DFT results

When the O2 adsorbate on Rh(211) precovered with ethylcyclopentadienyl at an areal density of 1.7 nm⁻² (1.78 nm² cell) is calculated with rev-vdW-DF2 (remark: it may split as it lands), the minimum adsorbate–surface O–Rh distance is 1.93 Å and the d(O–O) in the adsorbate is 1.40 Å.